ωB97M-V//ωB97X-D3(BJ) run on gaseous BHCl2, name: dichloroborane (remark: not checked against measurements) finished: adiabatic electron affinity = 0.15 eV, first VDE of the corresponding monoanion = 1.13 eV
CCSD(T)//ωB97X-D3(BJ) run on gaseous SeO, name: selenium monoxide finished: adiabatic electron affinity = 1.42 eV
r2SCAN-D4//ωB97X-D3(BJ) run on gaseous Ru(MeCp)H, name: hydrido(methylcyclopentadienyl)ruthenium (remark: not checked against measurements; a ground state's spin is unsure) finished: adiabatic electron affinity = 0.57 eV, first VDE of the corresponding monoanion = 0.80 eV
ωB97M-V//ωB97X-D3(BJ) run on gaseous ZrCl2(OSiMe3), name: dichloro(trimethylsiloxo)zirconium (remark: not checked against measurements) finished: adiabatic electron affinity = 1.08 eV
ωB97M-V//ωB97X-D3(BJ) run on gaseous C7H8 (SMILES CCC1=CC=C[C]1) (remark: not checked against measurements) finished: adiabatic electron affinity = 1.66 eV